DFT results

r²SCAN+rVV10 run on Sr4AuBi2Sb2 (space group C2/m) finished: shear modulus G = 13.2 GPa, E = 35.2 GPa, Poisson ratio (ν) = 0.33, theoretical density = 6.41 g/cc, bulk modulus (K) = 34.2 GPa, universal anisotropy index A^U = 3.0
r²SCAN+U run on CoNiCaF6 (space group P42nm, no. 102) finished: shear modulus G = 30.1 GPa, E = 82.2 GPa, Poisson ratio (ν) = 0.36, theoretical density = 3.92 g/cc, bulk modulus (K) = 99.7 GPa, universal anisotropy index A^U = 3.9
DFT-r2SCAN run on RhZr2Ge (space group Pmc21, no. 26) finished: shear modulus G = 57.3 GPa, E = 152 GPa, Poisson ratio (ν) = 0.33, theoretical density = 7.92 g/cc, bulk modulus (K) = 145 GPa, universal anisotropy index A^U = 0.90
DFT-r2SCAN run on Ti3S4 (space group P63/m, no. 176) finished: shear modulus G = 55.1 GPa, E = 134 GPa, Poisson ratio (ν) = 0.22, theoretical density = 3.40 g/cc, bulk modulus (K) = 78.9 GPa, universal anisotropy index A^U = 0.18; vs experiment: Ti3S4 (phase not stated): density 3.75 g/cm³
DFT-r2SCAN run on Mn2MgS4 (space group P2/m, no. 10) finished: shear modulus G = 35.7 GPa, E = 84.3 GPa, Poisson ratio (ν) = 0.18, theoretical density = 3.34 g/cc, bulk modulus (K) = 39.4 GPa, universal anisotropy index A^U = 0.80
DFT-r2SCAN run on HfAg2Zn (space group Fm-3m) finished: shear modulus G = 24.6 GPa, E = 69.3 GPa, Poisson ratio (ν) = 0.41, theoretical density = 11 g/cc, bulk modulus (K) = 127 GPa, universal anisotropy index A^U = 17
r²SCAN+rVV10 run on SnAs3Te6 (space group P21/m, no. 11) finished: shear modulus G = 12.0 GPa, E = 30.9 GPa, Poisson ratio (ν) = 0.29, theoretical density = 6.01 g/cc, bulk modulus (K) = 21.8 GPa, universal anisotropy index A^U = 1.7
DFT-r2SCAN run on CaY2Sn2 (space group P4/mbm) finished: shear modulus G = 39.7 GPa, E = 97.0 GPa, Poisson ratio (ν) = 0.22, theoretical density = 5.22 g/cc, bulk modulus (K) = 58.1 GPa, universal anisotropy index A^U = 0.17
DFT-r2SCAN run on IrNi3V (space group Cm, no. 8) finished: shear modulus G = 107 GPa, E = 280 GPa, Poisson ratio (ν) = 0.31, theoretical density = 11.9 g/cc, bulk modulus (K) = 247 GPa, universal anisotropy index A^U = 0.95
DFT-r2SCAN run on PdNaPS4 (space group I4/mcm, no. 140) finished: shear modulus G = 13.3 GPa, E = 33.6 GPa, Poisson ratio (ν) = 0.26, theoretical density = 2.87 g/cc, bulk modulus (K) = 18.2 GPa, universal anisotropy index A^U = 4.3
DFT-r2SCAN run on In2Au2Pd3 (space group R-3m, no. 166) finished: shear modulus G = 21.3 GPa, E = 60.3 GPa, Poisson ratio (ν) = 0.41, theoretical density = 12.8 g/cc, bulk modulus (K) = 112 GPa, universal anisotropy index A^U = 18
DFT-r2SCAN run on CuRuZrSc (space group P4mm, no. 99) finished: shear modulus G = 55.3 GPa, E = 145 GPa, Poisson ratio (ν) = 0.31, theoretical density = 7.30 g/cc, bulk modulus (K) = 130 GPa, universal anisotropy index A^U = 0.07
DFT-r2SCAN run on Co5Hf4Sc (space group P4/mmm, no. 123) finished: shear modulus G = 83.0 GPa, E = 208 GPa, Poisson ratio (ν) = 0.25, theoretical density = 11 g/cc, bulk modulus (K) = 141 GPa, universal anisotropy index A^U = 0.01
DFT-r2SCAN run on Pt2Mg3Sr2 (space group C2/m, no. 12) finished: shear modulus G = 25.2 GPa, E = 64.8 GPa, Poisson ratio (ν) = 0.28, theoretical density = 6.18 g/cc, bulk modulus (K) = 48.7 GPa, universal anisotropy index A^U = 0.37
DFT-r2SCAN run on RuWTa4 (space group P4/mmm, no. 123) finished: shear modulus G = 92.2 GPa, E = 246 GPa, Poisson ratio (ν) = 0.33, theoretical density = 16.6 g/cc, bulk modulus (K) = 245 GPa, universal anisotropy index A^U = 0.02
DFT-r2SCAN run on ordered Hf0.5Ti0.5As (space group P-3m1, no. 164) finished: shear modulus G = 76.2 GPa, E = 191 GPa, Poisson ratio (ν) = 0.25, theoretical density = 8.42 g/cc, bulk modulus (K) = 128 GPa, universal anisotropy index A^U = 0.74
DFT-r2SCAN run on La2CoNi3P4 (space group P-4m2) finished: shear modulus G = 82.1 GPa, E = 205 GPa, Poisson ratio (ν) = 0.25, theoretical density = 6.85 g/cc, bulk modulus (K) = 135 GPa, universal anisotropy index A^U = 0.25
r²SCAN+rVV10 run on GaInGeF6 (space group P3m1, no. 156) finished: shear modulus G = 13.0 GPa, E = 32.0 GPa, Poisson ratio (ν) = 0.23, theoretical density = 4.20 g/cc, bulk modulus (K) = 9.1 GPa, universal anisotropy index A^U = 5.5
DFT-r2SCAN run on FeRhPt (space group Cmcm) finished: shear modulus G = 85.9 GPa, E = 229 GPa, Poisson ratio (ν) = 0.33, theoretical density = 14 g/cc, bulk modulus (K) = 224 GPa, universal anisotropy index A^U = 1.2
DFT-r2SCAN run on TiScGe (space group P4/nmm, no. 129) finished: shear modulus G = 64.3 GPa, E = 160 GPa, Poisson ratio (ν) = 0.24, theoretical density = 4.93 g/cc, bulk modulus (K) = 104 GPa, universal anisotropy index A^U = 0.89
DFT-r2SCAN run on Pt4AgSe8 (space group F-43m, no. 216) finished: shear modulus G = 22.1 GPa, E = 59.4 GPa, Poisson ratio (ν) = 0.35, theoretical density = 8.37 g/cc, bulk modulus (K) = 64.6 GPa, universal anisotropy index A^U = 0.84
DFT-r2SCAN run on Ga2SrS4 (space group Fddd, no. 70) finished: shear modulus G = 25.3 GPa, E = 63.4 GPa, Poisson ratio (ν) = 0.25, theoretical density = 3.55 g/cc, bulk modulus (K) = 41.7 GPa, universal anisotropy index A^U = 0.50
DFT-r2SCAN run on NpNa3O4 (space group Fmmm, no. 69) finished: shear modulus G = 41.2 GPa, E = 104 GPa, Poisson ratio (ν) = 0.26, theoretical density = 5.82 g/cc, bulk modulus (K) = 68.3 GPa, universal anisotropy index A^U = 0.66
r²SCAN+U run on Ag2VO8P2 (space group P21/c, no. 14) finished: shear modulus G = 28.1 GPa, E = 74.7 GPa, Poisson ratio (ν) = 0.33, theoretical density = 4.64 g/cc, bulk modulus (K) = 68.5 GPa, universal anisotropy index A^U = 1.2
DFT-r2SCAN run on NiY2B10 (space group Pbam, no. 55) finished: shear modulus G = 127 GPa, E = 312 GPa, Poisson ratio (ν) = 0.23, theoretical density = 4.52 g/cc, bulk modulus (K) = 193 GPa, universal anisotropy index A^U = 0.99
DFT-r2SCAN run on Sc4Y5 (space group I4/mmm, no. 139) finished: shear modulus G = 24.4 GPa, E = 61.6 GPa, Poisson ratio (ν) = 0.26, theoretical density = 3.88 g/cc, bulk modulus (K) = 43.2 GPa, universal anisotropy index A^U = 1.3
DFT-r2SCAN run on SnInCo (space group Fddd, no. 70) finished: shear modulus G = 50.3 GPa, E = 122 GPa, Poisson ratio (ν) = 0.22, theoretical density = 8.85 g/cc, bulk modulus (K) = 72.0 GPa, universal anisotropy index A^U = 0.13
DFT-r2SCAN run on Ni2Lu Laves phase (space group Fd-3m, no. 227) finished: shear modulus G = 58.7 GPa, E = 155 GPa, Poisson ratio (ν) = 0.32, theoretical density = 11.3 g/cc, bulk modulus (K) = 144 GPa, universal anisotropy index A^U = 0.35
DFT-r2SCAN run on InY3C3 (space group Pmma, no. 51) finished: shear modulus G = 51.7 GPa, E = 129 GPa, Poisson ratio (ν) = 0.24, theoretical density = 5.29 g/cc, bulk modulus (K) = 83.1 GPa, universal anisotropy index A^U = 0.09
DFT-r2SCAN run on GaAg2Sr6 (space group Fmmm, no. 69) finished: shear modulus G = 13.6 GPa, E = 33.5 GPa, Poisson ratio (ν) = 0.23, theoretical density = 3.97 g/cc, bulk modulus (K) = 20.8 GPa, universal anisotropy index A^U = 0.31
DFT-r2SCAN run on CoMn3Hf2 (space group R-3m, no. 166) finished: shear modulus G = 87.3 GPa, E = 211 GPa, Poisson ratio (ν) = 0.21, theoretical density = 10.5 g/cc, bulk modulus (K) = 120 GPa, universal anisotropy index A^U = 0.13
r²SCAN+U run on Co2CaF6 (space group P-31m, no. 162) finished: shear modulus G = 31.0 GPa, E = 82.7 GPa, Poisson ratio (ν) = 0.33, theoretical density = 3.83 g/cc, bulk modulus (K) = 80.6 GPa, universal anisotropy index A^U = 1.0